| formula | symmetry | method | bulk elastic modulus [GPa] |
|---|---|---|---|
| Sc4AlInN6 | Cmmm | PET-OMat-S+D3(BJ) (machine-learned potential) | 201 |
| ordered Mg₀.₇₅Zn₀.₂₅O | Pm-3m, cubic | rigid-ion Morse (force field) | 173 |